## Σ33 (225)[1-10] symmetric tilt grain boundary in fcc Rh
r2SCAN meta-GGA results
remark: this method missed its lab check; a lower structure may exist
grain boundary energy: 1.071 J/m^2
excess volume per area, ΔV/A: 0.22 Å

## Σ25 (430)[001] symmetric tilt grain boundary in bcc Mo
r2SCAN meta-GGA results
remark: this method missed its lab check
grain boundary energy: 1.665 J/m^2
excess volume per area, ΔV/A: 0.16 Å